Computed values

an interstitial N2 molecule in amorphous InGaZnO4 (cooled at 270 K/ps) (charge 0, as an N2 molecule, with N bonded to no metal, and N bonded to no metal) was studied in DFT (r2SCAN) (remark: a learned potential made the glass), where its N-N bond length equals 1.093 Å, its highest harmonic wavenumber of the defect's atoms, with the host held equals 2404 cm-1 and its mean Bader charge of that N equals -0.02 e.